Computed values

According to RPBE//rev-vdW-DF2, the decomposition of surface-bound CH2CHCH to surface-bound CHCHCH and hydrogen adatom on Ir(100) (remark: not checked against measurements) has a reaction energy (each species adsorbed separately) of -0.53 eV.
At the optB88-vdW//rev-vdW-DF2 level, the reaction Rh(MeCp)(chd)* → Rh(cyclo[C(CH2)CHCHCHCH])(chd)* + H* on Rh(100) (chd: 1,3-cyclohexadiene) (remark: this method puts whole depositions too far uphill; an adsorbed state has a lower form, perhaps behind a barrier; an adsorbate's ring lies on the surface, and has nearly left its metal) shows a reaction energy (each species adsorbed separately) of -3.04 eV.
At the r²SCAN+rVV10 level, the reaction Zn-O-H* + SiH(NMe2)3 → Zn-O-SiH(NMe2)2* + HNMe2 (next cycle's ligand exchange; following O-H* + ZnMe2 → O-ZnMe* + CH4 and then O-ZnMe* + H2O → O-Zn(OH)* + CH4; the grafted Zn is bonded to one O and one OH of the surface) on OH-terminated α-cristobalite SiO2(101) with 4.9 OH nm⁻² as single silanols (1.63 nm² supercell) (remark: not checked against measurements; the reference surface relaxed to a lower form) shows a reaction energy (from the separated reactants to the separated products) of -0.69 eV and a reaction energy (from the separated reactants to the separated products, at the best site found) of -0.96 eV.